Simulation summary

PBEsol gives intermetallic Co3RhCu4Al8 [Imm2] a density of states N(E) averaged over approximately E_F ± 0.4 eV of 0.153 states/eV per atom and an alloy formation enthalpy from the Cmme parent compounds RhCuAl2 and CoCuAl2 of 4.274 meV/atom. PBEsol predicts that intermetallic V6Fe7 [R-3m] (remark: doubtful) has an elastic stiffness coefficient c13 of 142.8 GPa, an elastic stiffness coefficient c33 of 380.7 GPa, an elastic stiffness coefficient c44 of 98.08 GPa, a largest single-site spin moment (m_max) of 0.882 μB, a ν_VRH of 0.290 and a polycrystalline longitudinal sound velocity of 7.165 km s⁻¹. r2SCAN predicts that the (100) surface of Ca2ZnNAs [P21/m] (19.0 Å film) has a specific surface energy of 0.8 J/m². HSE06 gives intermetallic Rh3Pt7(100) surface [C2/m] (13.7 Å film) a vacuum work function of 4.8 eV. MS0 predicts that Ag_Ru in intermetallic Ti3MoRu2 [P4/mmm] (1 in 8) has a density of states N(E) averaged over approximately E_F ± 0.4 eV of 0.654 states/eV per atom. r2SCAN+rVV10 gives a neutral Ca vacancy in CaCoAsO4F [C2/c] (32-atom cell) (remark: doubtful: the cell isn't fully relaxed) a calculated maximum bandgap in the neighbourhood of the Fermi energy of 0.662 eV and a calculated gap between the highest occupied and lowest unoccupied levels of 0.000 eV. HSE06 predicts that Mg_Ti (site 2 of 2) in tantalum titanium carbide (Ta5Ti3C8) [C222] (1 in 6) has a substitution energy of 3.1 eV. r2SCAN+SOC predicts that Cd_Ga (site 3 of 3) in ordered Ga0.75Al0.25As [P2_1] (1 in 12) (remark: doubtful: it includes the strain energy of another functional's geometry) has a substitution energy of 0.8 eV. HSE06 gives intermetallic PtPdAl [Pnma] a density of states N(E) averaged over approximately E_F ± 0.4 eV of 0.267 states/eV per atom. r2SCAN+rVV10 predicts that intermetallic Sr2Ni3(110) surface [Cmce] (6.7 Å film) has a specific surface energy of 1.1 J/m². r2SCAN+rVV10 gives Vac_Ba× (site 4 of 4) in Ba7Sb4O [C2/m] (36-atom cell) a cell spin magnetic moment of 2 μB and a largest single-site spin moment (m_max) of 0.292 μB. MS-B86bl gives MoSi2-type Au2Al [I4/mmm] a density of states N(E) averaged over approximately E_F ± 0.4 eV of 0.235 states/eV per atom. r2SCAN gives the (100) surface plane of calcium rhodium silicide (CaRh2Si2) [I4/mmm] (8.1 Å film) a vacuum work function of 4.2 eV. r2SCAN+rVV10 predicts that the (10-10) surface plane of aluminum silicide (Al5Si) [P-62m] (16.9 Å film) has a vacuum work function of 4.2 eV. PET-OMAD-S (machine-learned potential) gives Te_Se (5-fold site) in palladium selenide (Pd3Se4) [P-1] (1 in 20) a substitution energy of 0.1 eV. PBEsol predicts that β-Ni4Mo(101) surface (8.9 Å film) has a vacuum work function of 4.9 eV.